Computed values

Task: estimate the r2SCAN+rVV10 with HSE06 band edges result for Co(0001) deposited on MgAl2O4(001) (spinel structure).
Answer: n-type Schottky barrier 3.18 eV

Q: What does HSE06 + SOC give for Zn0.5Cd0.5Se/Zn0.5625Cd0.3125Mg0.125Se0.375Te0.625, pseudomorphic on InP(001)?
A: The conduction band step from Zn0.5Cd0.5Se to Zn0.5625Cd0.3125Mg0.125Se0.375Te0.625 is 0.563 eV, the valence band step from Zn0.5625Cd0.3125Mg0.125Se0.375Te0.625 to Zn0.5Cd0.5Se is -0.681 eV, the computed band gap Eg of Zn0.5Cd0.5Se is 1.75 eV and the computed band gap Eg of Zn0.5625Cd0.3125Mg0.125Se0.375Te0.625 is 1.63 eV.